{"compound": "CuZnAs", "space_group": "P6_3mc", "system": "biaxially strained by +1.6% in the (11-20) plane", "method": "DFT (r2SCAN)", "calculated electronic band gap [eV]": 0.0}
{"compound": "Pb2Ge2STe3", "space_group": "R3m", "method": "MN12-SX", "calculated electronic band gap [eV]": 1.4}
{"compound": "RbK3Na2Sb2", "space_group": "P3m1", "method": "LC-ωPBE", "calculated electronic band gap [eV]": 4.9}
{"compound": "TiTaGaC", "space_group": "P-3m1", "system": "biaxially strained by -3% in the (0001) plane", "method": "hybrid DFT (HSE06)", "calculated electronic band gap [eV]": 0.0}